We ran r2SCAN meta-GGA on a (10-17) slab of Y4Rh9Si5 (No. 166) and found that its WF is 3.73 eV. When a (212) slab of La13Ga2 (No. 2) is calculated with r2SCAN meta-GGA, the WF is 3.12 eV. We ran r2SCAN meta-GGA on a (120) slab of Nb5Sb4 (No. 87) and found that its WF is 4.64 eV. When a (131) slab of Ta5Au (No. 65) is calculated with r2SCAN meta-GGA, the WF is 4.61 eV.